Relaxed structures from a DFT study of randomly placed Pt atoms on Ni sites in NiSi2 (Fm-3m); 2.9 per 100 lattice sites, or 9% of the Ni sites

They can include metastable forms, forms that only their symmetry keeps from distorting, and reference structures, such as a clean host or a free molecule. Many lattices were held, and may come from another functional. Learned potentials proposed many of the starting structures, and made any amorphous part.

A periodic cell (63 Ni, 6 Pt and 138 Si atoms), relaxed in PBEsol with the lattice free:
207
Lattice="5.4034 -8.1162 8.1203 -10.8733 -8.1744 -2.7206 8.1222 -8.1381 -10.8605" pbc="T T T"
Si -1.479 -14.877 -12.261
Pt -0.045 -16.308 -10.876
Ni -2.779 -13.568 -10.857
Ni 2.664 -13.528 -10.823
Ni 5.41 -10.825 -10.836
Ni 8.072 -8.164 -10.824
Si -4.122 -14.949 -9.497
Si -1.395 -12.236 -9.491
Si 1.307 -12.21 -9.462
Si 4.047 -12.183 -9.499
Si 6.751 -12.205 -9.509
Si 4.06 -9.492 -9.464
Si 6.739 -9.497 -9.462
Si -1.493 -17.718 -9.441
Si 1.362 -17.722 -9.448
Si -1.466 -14.878 -9.422
Si 1.349 -14.866 -9.433
Si 3.974 -14.865 -9.431
Ni 5.389 -13.524 -8.153
Ni -2.742 -10.885 -8.158
Ni -0.078 -19.002 -8.128
Ni -2.79 -16.3 -8.125
Ni 2.64 -16.3 -8.122
Ni -5.466 -13.594 -8.15
Ni -0.046 -13.566 -8.104
Ni 2.688 -10.858 -8.139
Ni 8.087 -10.887 -8.134
Ni 5.413 -8.139 -8.108
Si 6.824 -14.851 -6.854
Si 3.969 -17.709 -6.842
Si -1.417 -17.642 -6.78
Si 1.285 -17.647 -6.779
Si -1.404 -14.952 -6.789
Si -4.121 -14.944 -6.784
Si 1.3 -14.93 -6.765
Si 3.963 -14.851 -6.847
Si -4.088 -12.254 -6.809
Si -6.81 -12.246 -6.802
Si -1.393 -12.212 -6.774
Si 1.313 -12.197 -6.787
Si 4.041 -12.192 -6.771
Si 6.737 -12.203 -6.77
Si 9.473 -12.203 -6.789
Si -4.085 -9.534 -6.809
Si -1.376 -9.526 -6.817
Si 1.338 -9.502 -6.782
Si 4.044 -9.503 -6.785
Si 6.754 -9.495 -6.773
Si 4.053 -6.779 -6.78
Si 1.216 -20.308 -6.709
Si 4.075 -20.287 -6.734
Ni -2.74 -13.603 -5.451
Ni -2.73 -8.18 -5.477
Ni 2.635 -19 -5.411
Ni -0.045 -16.298 -5.436
Pt 5.39 -16.273 -5.445
Ni 2.655 -13.543 -5.439
Ni 8.14 -13.536 -5.434
Ni -5.422 -10.915 -5.449
Ni 5.398 -10.851 -5.421
Ni -0.032 -10.848 -5.436
Ni 2.702 -8.145 -5.445
Si -4.132 -6.87 -4.173
Si -1.301 -6.867 -4.167
Si 1.268 -20.359 -4.082
Si 4.013 -20.338 -4.059
Si 6.723 -20.313 -4.07
Si -1.414 -17.656 -4.094
Si 1.3 -17.63 -4.063
Si 9.446 -17.626 -4.093
Si -4.11 -14.948 -4.105
Si -1.393 -14.936 -4.083
Si 1.313 -14.933 -4.093
Si 9.46 -14.913 -4.078
Si -6.815 -12.258 -4.115
Si -4.083 -12.256 -4.099
Si -1.383 -12.237 -4.112
Si 1.323 -12.195 -4.083
Si 4.04 -12.207 -4.085
Si 6.755 -12.195 -4.075
Si 9.461 -12.197 -4.064
Si -4.078 -9.525 -4.119
Si -1.372 -9.507 -4.097
Si 1.359 -9.518 -4.103
Si 4.048 -9.489 -4.076
Si 6.744 -9.49 -4.067
Si 1.362 -6.788 -4.098
Si 4.055 -6.788 -4.089
Si 1.352 -4.079 -4.091
Si 3.954 -17.687 -4.01
Si 6.8 -17.689 -4.005
Si 12.087 -14.965 -4.028
Si 3.967 -14.848 -4.011
Si 6.813 -14.848 -4.012
Si -6.743 -9.624 -4.034
Ni -2.734 -10.876 -2.775
Ni -5.444 -8.176 -2.76
Ni 0.033 -8.17 -2.759
Pt -2.729 -5.43 -2.753
Ni -0.063 -18.996 -2.735
Ni 5.366 -19.001 -2.695
Ni -2.757 -16.299 -2.738
Ni 2.655 -16.271 -2.708
Ni 8.128 -16.274 -2.705
Ni -5.465 -13.588 -2.739
Ni -0.022 -13.57 -2.748
Ni 10.784 -13.566 -2.69
Ni 5.398 -13.538 -2.706
Ni -8.171 -10.94 -2.732
Ni 2.701 -10.863 -2.733
Ni 8.111 -10.844 -2.725
Ni 5.399 -8.134 -2.72
Ni 2.694 -5.425 -2.745
Si -6.765 -9.59 -1.45
Si -1.309 -9.576 -1.455
Si 1.286 -20.342 -1.373
Si -1.403 -17.644 -1.388
Si 1.309 -17.649 -1.391
Si 4.02 -17.624 -1.361
Si 6.738 -17.624 -1.37
Si -4.105 -14.944 -1.412
Si -1.378 -14.944 -1.418
Si 1.322 -14.913 -1.377
Si 4.036 -14.92 -1.377
Si 6.75 -14.912 -1.367
Si -6.821 -12.267 -1.374
Si -4.096 -12.232 -1.419
Si -1.363 -12.211 -1.407
Si 1.345 -12.227 -1.395
Si 4.047 -12.196 -1.368
Si 6.753 -12.193 -1.367
Si 9.453 -12.188 -1.356
Si -9.589 -9.62 -1.409
Si -4.133 -9.579 -1.444
Si 1.361 -9.508 -1.382
Si 4.047 -9.496 -1.382
Si 6.76 -9.485 -1.374
Si -4.207 -6.797 -1.353
Si -1.228 -6.799 -1.369
Si 1.356 -6.78 -1.389
Si 4.06 -6.773 -1.383
Si -6.737 -6.743 -1.402
Si 1.361 -4.081 -1.385
Si 9.454 -14.918 -1.348
Si 12.149 -14.901 -1.342
Si -4.121 -4.012 -1.28
Si -1.314 -4.012 -1.3
Si 1.29 -1.416 -1.301
Ni -0.023 -16.287 -0.052
Ni -2.72 -13.562 -0.105
Ni 2.688 -8.125 -0.051
Ni 5.392 -16.272 -0.033
Ni 2.693 -13.568 -0.021
Ni 8.106 -13.559 -0.029
Ni -5.456 -10.9 -0.048
Ni 0.009 -10.881 -0.033
Ni 5.402 -10.843 -0.026
Pt -2.729 -8.18 0.034
Ni 0.026 -5.405 0.001
Si -1.328 -17.725 1.243
Si -4.11 -14.928 1.172
Si -1.327 -14.862 1.241
Si 1.326 -14.922 1.306
Si 4.047 -14.915 1.32
Si 6.754 -14.914 1.318
Si -6.912 -12.167 1.266
Si -4.015 -12.187 1.255
Si -1.389 -12.22 1.292
Si 1.362 -12.203 1.321
Si 4.043 -12.198 1.314
Si 6.763 -12.2 1.31
Si 9.461 -12.202 1.318
Si 1.351 -9.48 1.298
Si 4.046 -9.481 1.293
Si 6.759 -9.491 1.31
Si 1.364 -6.783 1.326
Si 4.038 -6.773 1.309
Si -4.172 -9.582 1.412
Si -1.273 -9.575 1.412
Si -1.302 -6.714 1.409
Si 1.344 -4.074 1.36
Ni -0.038 -13.535 2.649
Ni 2.698 -10.801 2.65
Ni 5.382 -8.141 2.637
Pt -2.729 -16.299 2.681
Pt -5.486 -13.551 2.697
Ni 5.417 -13.55 2.655
Ni -2.714 -10.896 2.693
Ni 8.111 -10.856 2.656
Ni 0.046 -8.13 2.697
Ni 2.676 -5.428 2.69
Si 1.275 -12.116 3.953
Si 4.106 -12.13 3.959
Si -1.31 -9.54 3.986
Si 4.041 -9.478 4.039
Si 6.704 -9.537 3.967
Si 3.989 -6.841 3.992
Si -1.342 -14.84 4.089
Si -1.375 -12.214 4.056
Si 1.345 -9.498 4.062
Si 1.347 -6.773 4.07
Si -4.108 -14.933 4.189
Ni -2.723 -13.517 5.447
Ni -0.034 -10.854 5.41
Ni 5.396 -10.826 5.395
Ni 2.67 -8.159 5.414
Si 4.037 -9.48 6.759

A periodic cell (63 Ni, 6 Pt and 138 Si atoms), relaxed in PBEsol with the lattice free:
207
Lattice="8.1035 8.111 -5.4005 -10.8614 8.157 -2.7164 0.0001 8.149 13.5584" pbc="T T T"
Si -4.177 14.999 -6.821
Si -1.338 14.999 -6.837
Ni -0.026 10.81 -5.376
Pt -2.721 13.555 -5.43
Si -4 9.544 -4.107
Si -6.882 12.165 -4.103
Si 4.043 6.764 -4.043
Si -1.359 9.466 -4.023
Si 1.349 9.474 -4.037
Si 4.019 9.504 -4.043
Si 6.752 9.498 -4.036
Si -4.083 12.087 -4.017
Si -1.308 12.146 -3.971
Si 1.326 12.188 -4.019
Si 4.033 12.184 -4.018
Si 1.324 14.926 -4.023
Si -1.335 14.983 -3.958
Si -4.103 15.068 -4.049
Ni 2.673 5.434 -2.682
Pt -5.44 8.14 -2.717
Ni 0 8.13 -2.682
Ni 5.37 8.174 -2.704
Ni -2.68 10.824 -2.651
Ni 2.671 10.84 -2.682
Ni -8.218 10.861 -2.706
Pt -5.48 13.574 -2.656
Ni -0.009 13.568 -2.662
Ni -2.733 16.329 -2.661
Si 3.971 6.857 -1.382
Si -4.009 4.139 -1.282
Si -1.364 4.066 -1.338
Si 1.316 4.073 -1.334
Si -6.854 6.732 -1.276
Si -4.007 6.728 -1.278
Si -1.357 6.791 -1.336
Si 1.335 6.788 -1.32
Si -9.534 9.513 -1.337
Si -4.021 9.542 -1.255
Si -1.348 9.47 -1.32
Si 1.326 9.502 -1.325
Si 4.026 9.504 -1.327
Si 6.747 9.502 -1.322
Si -6.856 9.578 -1.285
Si -6.89 12.151 -1.261
Si -4.018 12.153 -1.268
Si -1.359 12.219 -1.319
Si 1.336 12.201 -1.324
Si 4.034 12.194 -1.329
Si -1.381 14.924 -1.332
Si 1.343 14.912 -1.318
Si -4.031 15.001 -1.261
Si -4.118 17.656 -1.335
Si -1.38 17.653 -1.323
Ni -0.018 0.036 -0.012
Ni -2.703 2.732 0.033
Ni -0.016 5.432 0.016
Ni -2.701 8.133 0.044
Ni -8.149 8.184 0.03
Ni 2.662 8.167 0.037
Ni 5.389 10.834 0.025
Ni -0.028 10.858 0.024
Ni 2.688 13.545 0.022
Ni -2.71 13.569 0.03
Ni -5.462 16.311 0.045
Ni -0.025 16.273 0.004
Ni -2.762 18.99 0.004
Ni -5.436 5.439 0.059
Ni -5.437 10.857 0.051
Si -1.392 17.629 1.333
Si -1.359 4.08 1.38
Si 1.323 4.079 1.371
Si -4.071 6.798 1.391
Si -1.364 6.78 1.38
Si 1.329 6.782 1.376
Si -9.503 9.541 1.366
Si -6.785 9.509 1.389
Si -4.08 9.49 1.377
Si -1.363 9.497 1.38
Si 1.319 9.505 1.377
Si 4.044 9.496 1.376
Si -9.526 12.227 1.381
Si -6.805 12.223 1.36
Si -4.081 12.215 1.37
Si -1.37 12.21 1.376
Si 1.336 12.202 1.371
Si 4.037 12.199 1.37
Si 6.739 12.191 1.381
Si -6.808 14.918 1.353
Si -4.098 14.924 1.356
Si -1.352 14.916 1.365
Si 1.326 14.904 1.353
Si 4.039 14.898 1.361
Si -4.09 17.645 1.358
Si 1.322 17.623 1.357
Si -1.422 20.329 1.362
Si 3.964 6.855 1.453
Ni 0 2.716 2.732
Ni -2.718 5.434 2.723
Ni 2.662 5.416 2.749
Ni -0.019 8.136 2.72
Ni -5.427 8.152 2.721
Ni 2.686 10.845 2.729
Ni -8.14 10.881 2.712
Ni -2.732 10.856 2.705
Ni -5.444 13.555 2.684
Ni -0.014 13.558 2.721
Ni 5.382 13.551 2.722
Ni -2.713 16.267 2.677
Ni 2.682 16.253 2.684
Ni -0.061 18.978 2.693
Ni -2.756 21.693 2.73
Si -6.814 17.646 3.93
Si -4.007 14.844 3.994
Si -6.876 14.858 3.991
Si 1.264 17.559 4
Si -4.029 17.694 3.977
Si -1.365 4.081 4.073
Si -4.076 6.791 4.069
Si -1.366 6.786 4.074
Si 1.312 6.772 4.067
Si -6.787 9.511 4.056
Si -4.074 9.502 4.068
Si -1.381 9.495 4.055
Si 1.333 9.487 4.054
Si 4.04 9.5 4.066
Si -9.522 12.218 4.051
Si -6.794 12.218 4.067
Si -4.086 12.205 4.057
Si -1.365 12.192 4.053
Si 1.335 12.203 4.06
Si 4.035 12.208 4.061
Si 6.76 12.208 4.051
Si -1.377 14.907 4.057
Si 1.333 14.92 4.056
Si 4.037 14.917 4.06
Si 6.739 14.88 4.083
Si -1.383 17.614 4.059
Si -1.394 20.342 4.06
Si -4.105 20.357 4.07
Ni -0.022 5.428 5.434
Ni -2.72 8.147 5.412
Ni 2.674 8.109 5.381
Ni -0.022 10.839 5.388
Ni -5.434 10.864 5.409
Ni 5.421 10.872 5.388
Ni -2.7 13.524 5.407
Ni -8.185 13.56 5.413
Ni 2.678 13.589 5.396
Ni -0.048 16.248 5.416
Ni 5.412 16.241 5.435
Pt -5.423 16.258 5.411
Ni -2.725 18.981 5.401
Ni -0.055 21.693 5.421
Pt 2.675 18.977 5.45
Si 1.271 9.422 6.71
Si -6.793 12.204 6.746
Si 1.258 12.281 6.706
Si 4.102 12.276 6.704
Si -4.157 20.301 6.703
Si -1.319 20.262 6.729
Si -1.383 6.783 6.766
Si 1.333 6.773 6.778
Si -4.074 9.507 6.754
Si -1.365 9.492 6.761
Si -4.076 12.193 6.754
Si -1.353 12.199 6.761
Si -9.537 14.926 6.752
Si -6.877 14.867 6.825
Si -3.994 14.855 6.82
Si -1.381 14.913 6.765
Si 1.336 14.919 6.782
Si 4.028 14.914 6.778
Si 6.765 14.912 6.784
Si -1.362 17.629 6.771
Si -4.026 17.689 6.838
Si 1.269 17.542 6.864
Si -6.821 17.62 6.896
Si 4.106 17.556 6.871
Si 1.265 20.399 6.873
Ni -0.037 8.115 8.122
Ni -2.688 10.857 8.101
Pt 2.667 10.876 8.144
Ni -5.427 13.547 8.092
Ni -0.053 13.595 8.127
Ni 5.401 13.58 8.127
Ni -2.685 16.294 8.138
Ni -5.454 18.999 8.148
Ni 2.693 16.231 8.179
Ni -8.219 16.259 8.156
Si -4.008 9.441 9.412
Si -6.846 12.266 9.412
Si -4.003 12.265 9.424
Si -6.845 14.863 9.418
Si -4.016 14.863 9.429
Si -1.366 9.503 9.482
Si -1.363 12.207 9.486
Si -9.546 14.935 9.507
Si -1.349 14.945 9.508
Si 1.32 14.915 9.507
Si -6.896 17.697 9.456
Si 1.255 9.426 9.551
Si 1.251 12.292 9.559
Si 4.104 12.287 9.562
Ni -2.674 13.579 10.848
Ni -0.04 10.862 10.865
Si -1.38 9.521 12.207
Si 1.319 9.505 12.205

A periodic cell (63 Ni, 6 Pt and 138 Si atoms), relaxed in PBEsol with the lattice free:
207
Lattice="-2.7202 -13.4897 0.0117 -10.9201 2.7127 -8.1297 5.4638 -2.6909 -13.5474" pbc="T T T"
Ni -8.156 -13.437 -21.616
Si -6.795 -12.094 -20.298
Si -6.8 -9.419 -20.317
Si -6.79 -6.744 -20.296
Si -6.799 -4.064 -20.3
Si -4.088 -1.335 -20.313
Ni -5.461 -13.468 -18.981
Ni -2.731 -5.388 -18.964
Ni -5.466 -2.686 -18.977
Ni -8.13 -10.749 -18.933
Ni -5.438 -8.094 -18.949
Si -4.178 -12.021 -17.687
Si -1.437 -1.404 -17.695
Si -9.496 -12.094 -17.58
Si -6.807 -12.125 -17.603
Si -6.817 -9.395 -17.585
Si -4.097 -9.436 -17.608
Si -6.814 -6.758 -17.605
Si -1.386 -6.762 -17.626
Si -4.09 -6.732 -17.605
Si -4.122 -4.056 -17.624
Si -6.813 -4.03 -17.609
Si -1.368 -4.043 -17.624
Si -6.796 -1.334 -17.591
Si -4.103 -1.325 -17.631
Pt -2.756 -13.411 -16.291
Ni -5.482 -5.398 -16.263
Ni -0.013 -5.432 -16.281
Ni -2.776 -2.704 -16.298
Ni -5.425 0.022 -16.258
Ni -5.494 -10.744 -16.24
Ni -8.205 -8.067 -16.247
Ni -2.744 -8.107 -16.248
Ni -8.15 -2.682 -16.224
Si -1.441 -4.097 -14.988
Si -9.531 -12.121 -14.911
Si -6.835 -12.103 -14.882
Si 1.404 -12.104 -14.897
Si -9.547 -9.416 -14.886
Si -6.859 -9.422 -14.906
Si -4.096 -9.43 -14.893
Si -1.362 -9.443 -14.918
Si 1.402 -9.45 -14.916
Si -4.127 -6.753 -14.923
Si -1.374 -6.755 -14.921
Si 1.383 -6.757 -14.922
Si -9.535 -6.742 -14.864
Si -6.837 -6.73 -14.905
Si 1.372 -4.175 -14.899
Si -6.812 -4.041 -14.886
Si -4.128 -4.033 -14.924
Si -6.792 -1.327 -14.901
Si -4.114 -1.342 -14.902
Si -1.519 -1.321 -14.911
Si -1.279 -14.72 -14.818
Si -4.183 -12.057 -14.827
Si -1.275 -12.062 -14.828
Ni -5.501 -8.095 -13.571
Ni 0.034 -8.107 -13.594
Ni -2.783 -5.394 -13.598
Ni -8.156 0.021 -13.584
Ni -5.514 -13.451 -13.506
Ni 0.075 -13.418 -13.476
Ni -8.201 -10.765 -13.538
Ni -2.725 -10.787 -13.535
Ni 2.764 -10.772 -13.536
Ni -8.173 -5.382 -13.532
Ni 2.771 -5.44 -13.519
Ni -5.449 -2.688 -13.54
Pt -0.025 -2.683 -13.514
Si -4.185 -9.499 -12.253
Si -4.182 -6.688 -12.256
Si -1.362 -6.74 -12.331
Si -9.457 -1.415 -12.276
Si -9.546 -12.115 -12.179
Si -6.872 -12.127 -12.171
Si -4.089 -12.127 -12.173
Si -1.357 -12.111 -12.162
Si -1.279 -9.493 -12.24
Si -9.539 -9.414 -12.18
Si -6.834 -9.433 -12.183
Si 1.388 -9.444 -12.193
Si 1.437 -6.823 -12.228
Si -9.542 -6.73 -12.184
Si -6.825 -6.733 -12.188
Si -1.526 -4.055 -12.161
Si -9.547 -4.035 -12.195
Si -6.818 -4.037 -12.19
Si -4.118 -4.036 -12.194
Si 1.521 -4.037 -12.162
Si 4.126 -4.035 -12.17
Si -6.827 -1.34 -12.202
Si -4.132 -1.321 -12.171
Si -1.268 -14.753 -12.093
Si 1.425 -14.796 -12.146
Si 1.437 -12.111 -12.147
Si -1.46 -1.263 -12.104
Ni -2.717 -13.448 -10.8
Ni -5.494 -10.813 -10.831
Ni 0.048 -10.789 -10.823
Ni -10.894 -10.744 -10.823
Ni -8.167 -8.068 -10.83
Pt -2.755 -8.108 -10.827
Ni 2.759 -8.131 -10.819
Ni -10.896 -5.364 -10.837
Ni -5.467 -5.373 -10.836
Pt 0.025 -5.403 -10.777
Ni -8.161 -2.711 -10.844
Ni -2.802 -2.675 -10.798
Ni 2.808 -2.652 -10.809
Ni -5.511 0.012 -10.827
Si -9.554 -12.123 -9.468
Si -6.838 -12.143 -9.475
Si -4.094 -12.12 -9.461
Si -1.341 -12.12 -9.459
Si 1.394 -12.14 -9.477
Si -12.264 -9.412 -9.472
Si -9.53 -9.412 -9.474
Si -6.832 -9.432 -9.478
Si 1.38 -9.441 -9.462
Si -9.549 -6.73 -9.48
Si -6.823 -6.726 -9.477
Si -9.538 -4.036 -9.48
Si -6.829 -4.044 -9.491
Si -4.122 -4.042 -9.458
Si -6.834 -1.342 -9.475
Si -4.139 -1.323 -9.468
Si -1.365 -1.333 -9.477
Si 1.372 -1.33 -9.471
Si -4.173 -9.511 -9.403
Si -1.28 -9.497 -9.412
Si 1.455 -6.829 -9.388
Si -4.166 -6.67 -9.414
Si -1.446 -3.969 -9.403
Si 1.464 -3.958 -9.4
Si -9.471 -1.424 -9.41
Si -9.479 1.437 -9.412
Si -1.369 -6.761 -9.311
Ni 0.033 -13.474 -8.128
Ni -8.186 -10.778 -8.113
Ni -2.706 -10.787 -8.103
Ni -10.904 -8.075 -8.12
Ni -5.484 -8.076 -8.11
Ni 0.031 -8.13 -8.059
Ni -8.181 -5.376 -8.138
Ni -2.762 -5.377 -8.074
Ni -10.899 -2.723 -8.098
Ni -5.491 -2.704 -8.133
Ni 0.006 -2.663 -8.102
Ni -8.178 0.011 -8.104
Ni -2.739 0.009 -8.128
Si -6.821 -12.13 -6.789
Si -4.072 -12.134 -6.789
Si -1.33 -12.126 -6.782
Si -9.55 -9.429 -6.776
Si -6.833 -9.419 -6.776
Si -4.073 -9.416 -6.791
Si -1.364 -6.751 -6.76
Si 1.395 -6.755 -6.759
Si -9.543 -6.714 -6.782
Si -6.837 -6.725 -6.781
Si -9.549 -4.062 -6.762
Si -6.829 -4.043 -6.766
Si -4.135 -4.042 -6.773
Si -1.352 -4.043 -6.774
Si 1.372 -4.042 -6.777
Si -6.839 -1.36 -6.785
Si -4.109 -1.356 -6.807
Si -9.547 -1.341 -6.762
Si -1.367 -1.326 -6.786
Si 1.394 -1.327 -6.784
Si -6.824 1.365 -6.782
Si -1.356 -9.453 -6.737
Si -4.108 -6.746 -6.748
Ni -2.681 -13.455 -5.456
Ni -5.424 -10.757 -5.475
Ni 0.013 -5.417 -5.456
Ni -2.752 -2.71 -5.469
Ni -5.478 -0.02 -5.465
Ni 0.012 -10.795 -5.397
Ni -8.194 -8.051 -5.446
Ni -2.722 -8.087 -5.419
Ni -5.475 -5.404 -5.418
Si -6.821 -12.12 -4.205
Si -6.746 -9.357 -4.154
Si -1.334 -1.361 -4.218
Si -3.996 -12.052 -4.143
Si -4.074 -9.433 -4.061
Si -1.342 -9.425 -4.06
Si -6.825 -6.738 -4.058
Si -4.09 -6.739 -4.071
Si -1.346 -6.75 -4.061
Si -4.094 -4.065 -4.08
Si -1.423 -4.109 -4.144
Si -4.166 -1.412 -4.139
Si 1.447 -1.275 -4.144
Si -1.344 -12.126 -4.048
Ni -2.694 -10.759 -2.698
Ni -5.43 -8.088 -2.717
Ni -2.724 -5.405 -2.722
Pt 0.059 -2.733 -2.723
Pt -2.694 0.015 -2.733
Si -1.35 -6.749 -1.355
Si -3.995 -12.056 -1.267
Si -1.33 -9.424 -1.343
Si -1.391 -4.132 -1.293
Si -1.327 -1.358 -1.225
